rev-vdW-DF2 predicts that a bilayer of MoSSe (S-Mo-Se from the bottom) in AbA CbC stacking (sites lettered from the bottom, anions in capitals) (remark: not checked against measurements) has an electrostatic potential step Δφ across the slab (vacuum above minus below) of 1362.9 mV, an interlayer shear mode frequency in the rigid-layer approximation of 14.7 cm^-1 and a rigid-layer LBM frequency of 30.2 cm^-1.
rev-vdW-DF2 in Quantum ESPRESSO on VASP's geometries gives a bilayer van der Waals heterostructure of SnS₂ on GaS with parallel AbbA BcA stacking (sites lettered from the bottom, anions in capitals, strained to a common lattice) (remark: not checked against measurements) an electrostatic potential step Δφ across the slab (vacuum above minus below) of -67.2 mV.